DFT results

Q: What does r2SCAN+rVV10 give for the reaction RuCp2 → C10H9Ru* + H* (by C-H scission; RuCp2 = bis(cyclopentadienyl)ruthenium) at a full inhibitor layer of 3-hexyne (bound by hexyne → C6H9* + ½ H2; 3.2 per nm²) on clean (0001) surface of ruthenium (1.57 nm² supercell) (remark: the inhibitors move aside, over an unknown barrier)?
A: The transition-state C–H distance (reacting atoms) is 1.43 Å, the transition-state H–Ru distance (reacting atoms) is 1.65 Å and the transition-state C–Ru distance (reacting atoms) is 2.29 Å.

Task: estimate the r2SCAN+rVV10 result for the reaction Mo(cht)(CO)3 → C10H7MoO3* + H* (by C-H scission; Mo(cht)(CO)3 = tricarbonyl(cycloheptatriene)molybdenum) at a full inhibitor layer of 3-hexyne (bound by hexyne → C6H9* + ½ H2; 3.4 per nm²), less one molecule per cell, on clean (110) surface of tungsten (1.48 nm² supercell) (remark: other bonds change too).
Answer: transition-state C–H distance (reacting atoms) 1.41 Å, transition-state H–W distance (reacting atoms) 1.89 Å and transition-state C–W distance (reacting atoms) 3.08 Å

Task: estimate the r2SCAN+rVV10 result for the reaction Hf(NEtMe)4 → C12H31HfN4* + H* (by C-H scission; Hf(NEtMe)4 = tetrakis(ethylmethylamido)hafnium) at a full inhibitor layer of pyridine (bound by pyridine → C5H4N* + ½ H2; 4.7 per nm²), less one molecule per cell, on bare Cu(111) (1.48 nm² cell).
Answer: transition-state C–H distance (reacting atoms) 1.75 Å, transition-state H–Cu distance (reacting atoms) 1.60 Å and transition-state C–Cu distance (reacting atoms) 2.18 Å

Q: What does r2SCAN+rVV10 give for the reaction Ru(tmm)(CO)3 → C7H5O3Ru* + H* (by C-H scission; Ru(tmm)(CO)3 = tricarbonyl(trimethylenemethane)ruthenium) at a full inhibitor layer of butanethiol (bound by BuSH → C4H9S* + ½ H2; 5.9 per nm²), less one molecule per cell, on clean (110) surface of molybdenum (1.54 nm² supercell) (remark: an unconfirmed saddle)?
A: The transition-state C–H distance (reacting atoms) is 1.55 Å, the transition-state H–Mo distance (reacting atoms) is 1.81 Å and the transition-state C–Mo distance (reacting atoms) is 2.16 Å.